{"formula": "Ba2PbBi2", "sg": "Cmc21", "xc": "PET-OMat-S (machine-learned potential)", "bulk modulus [GPa]": 19}
{"formula": "MoVPt2Te8", "sg": "P2", "xc": "SevenNet-l3i5 (machine-learned potential)", "remark": "doubtful: it includes the strain energy of another functional's geometry", "formation energy [eV/atom]": -0.31}
{"formula": "HgSiCl6", "sg": "R-3", "xc": "HSE06 hybrid DFT", "calculated band gap [eV]": 2.66}
{"formula": "Pt5Cu7", "sg": "Cm", "case": "-1.5% biaxial strain in the (001) plane", "xc": "GGA-PBEsol", "volume [Å³/atom]": 12.9}
{"formula": "C10H8Br2F2Sb2Pt", "sg": "P-1", "xc": "rVV10", "lowest optical phonon at the zone centre (negative if imaginary) [cm⁻¹]": 31.38}
{"formula": "W3PtS6Se2", "sg": "P3m1", "case": "constrained to the Zr3PtS6Se2 lattice", "xc": "HLE17", "calculated band gap [eV]": 0.00}
{"formula": "K3AsP2", "sg": "C2/c", "case": "+1.6% strain along [100], no Poisson relaxation", "xc": "DFT-LDA", "mean electron effective mass [m_e]": 1.17}
{"formula": "TiCoCuZn", "sg": "F-43m", "xc": "HSEsol", "calculated band gap [eV]": 0.00}
{"formula": "ordered CsMg0.5Cd0.5Sb0.75As0.25", "sg": "Fmm2", "case": "pressure: 1.5 GPa", "xc": "r2SCAN meta-GGA", "mean electron effective mass [m_e]": 0.23}
{"formula": "In3Sb2As", "sg": "I4/mmm", "case": "+1.6% strain applied along the [110] axis", "xc": "AM05", "density of states within about 0.2 eV of the Fermi level [states/eV per atom]": 0.587}
{"formula": "AuCu3Sn4", "sg": "P-3m1", "xc": "GGA-PBEsol", "formation energy [eV/atom]": -0.11}
{"formula": "BrI", "sg": "Cmcm", "case": "-3% biaxial strain in the (001) plane", "xc": "rev-vdW-DF2", "remark": "doubtful: it relaxed to a cell whose proportions differ from the given one's by over 8%", "hole mass (harmonic mean over directions) [m_e]": 1.896, "energy relative to the unstrained cell [meV/atom]": 3.802, "mean in-plane stress, positive in tension [GPa]": -0.518}
{"formula": "BaNi3", "sg": "R-3m", "xc": "AM05", "calculated band gap [eV]": 0.00}
{"formula": "CoPdSi2", "sg": "P21", "xc": "MACE-MPA-0 (machine-learned potential)", "bulk modulus [GPa]": 197}
{"formula": "Sc4As2SbSe", "sg": "P2/m", "case": "+1.2% biaxial strain in the (001) plane", "xc": "r2SCAN meta-GGA", "density of states within about 0.2 eV of the Fermi level [states/eV per atom]": 0.289, "energy relative to the unstrained cell [meV/atom]": 2.888, "mean in-plane stress, positive in tension [GPa]": 1.814}
{"formula": "CrV2NbN4", "sg": "R3m", "xc": "MACE-MPA-0 (machine-learned potential)", "elastic constant C44 [GPa]": 125.1, "Poisson's ratio (Hill average)": 0.337, "longitudinal speed of sound in a polycrystal [km/s]": 7.276, "transverse speed of sound in a polycrystal [km/s]": 3.605, "elastic Debye temperature [K]": 576.3}
{"formula": "ordered MgSn0.5Si0.5As2", "sg": "I-4", "case": "+1% (100) biaxial strain", "xc": "r2SCAN meta-GGA", "mean electron effective mass [m_e]": 0.13}
{"formula": "silicon disulfide", "sg": "I4/mcm", "xc": "PBEsol+D3(BJ)", "remark": "doubtful: it relaxed to a cell whose proportions differ from the given one's by over 8%", "mean electron effective mass [m_e]": 0.61}
{"formula": "HfPt2Se6", "sg": "C2/m", "xc": "r²SCAN+rVV10", "lattice constant a [Å]": 13.87, "lattice constant b [Å]": 3.730, "lattice constant c [Å]": 8.305, "density [g/cm³]": 8.352, "mean distance to the nearest neighbour [Å]": 2.537, "β of the conventional cell [°]": 105.3}
{"formula": "TaW6Ti", "sg": "P4/mmm", "xc": "r2SCAN meta-GGA", "density [g/cm³]": 17.25, "mean distance to the nearest neighbour [Å]": 2.748, "lattice constant a [Å]": 4.490, "lattice constant c [Å]": 6.360, "mean distance from the Ti site to its 8 nearest neighbours [Å]": 2.746}
{"formula": "TiW2Al6", "sg": "C222", "xc": "PET-MAD-S 1.6 (machine-learned potential)", "remark": "without LO-TO splitting", "highest zone-center phonon frequency [cm-1]": 387}
{"formula": "ordered Ge0.5Sn0.5S0.25Te0.75", "sg": "P4mm", "xc": "r2SCAN meta-GGA", "remark": "doubtful: the gap is so narrow that the bands may be inverted", "hole mass (harmonic mean over directions) [m_e]": 0.095}
{"formula": "AlB2-type plutonium diboride", "sg": "P6/mmm", "case": "+3% strain applied along the [0001] axis", "xc": "GGA-PBEsol", "remark": "not the ground state", "density of states within about 0.2 eV of the Fermi level [states/eV per atom]": 1.802, "mean Fermi velocity [10⁵ m/s]": 1.315, "spin polarisation near the Fermi level [%]": 73.24, "largest spin moment on one atom [μB]": 3.685, "energy relative to the unstrained cell [meV/atom]": 9.390, "uniaxial stress, positive in tension [GPa]": 8.797}
{"formula": "ordered TiS0.5Se1.5", "sg": "Pmm2", "xc": "HSE06 hybrid DFT", "remark": "doubtful", "calculated smallest direct gap [eV]": 0.287}